First-principles data

According to r²SCAN, Ag2 Ga1 In1 S4 [I-4] has a formation energy of -0.60 eV per atom.